trigonal ZrSeTe (No. 164) / DFT (LDA) / density of states within about 0.4 eV of the Fermi level 0.282 states/eV per atom
paramontroseite VO2 / DFT-PBEsol / density of states within about 0.4 eV of the Fermi level 0.512 states/eV per atom / spin polarisation near the Fermi level 85.94 % / largest spin moment on one atom 0.840 μB
tetragonal Cd6YLa (No. 129), superlattice, 2/2 stacking / DFT-HSE06 (remark: doubtful: the k-mesh, or the interpolation on it, may be too coarse) / density of states within about 0.4 eV of the Fermi level 0.311 states/eV per atom
tetragonal InAlPt (No. 129), superlattice, 1/1 stacking / MS-B86bl / density of states within about 0.4 eV of the Fermi level 0.379 states/eV per atom
monoclinic Au4Pd4PtBa3 (No. 3), superlattice, 2/2 stacking / MS1 / density of states within about 0.4 eV of the Fermi level 0.319 states/eV per atom
triclinic Ni2Pt4Zr3Hf3 (No. 2), superlattice, 2/2 stacking / r²SCAN+rVV10 / density of states within about 0.4 eV of the Fermi level 0.656 states/eV per atom
Ir4In3Pb3 (P2/c), 2 + 2 superlattice / AM05 / density of states within about 0.4 eV of the Fermi level 0.464 states/eV per atom
tetragonal CdAuMg2Ba (No. 107) / DFT-PBEsol / density of states within about 0.4 eV of the Fermi level 0.642 states/eV per atom
fluorite-type Al2Cu / MS2 / density of states within about 0.4 eV of the Fermi level 0.276 states/eV per atom
MoW3 (Immm) / DFT-HSE06 / density of states within about 0.4 eV of the Fermi level 0.364 states/eV per atom
β-V2N / TASK / density of states within about 0.4 eV of the Fermi level 0.542 states/eV per atom
cubic IrO2 (No. 205) / DFT-r2SCAN / density of states within about 0.4 eV of the Fermi level 0.621 states/eV per atom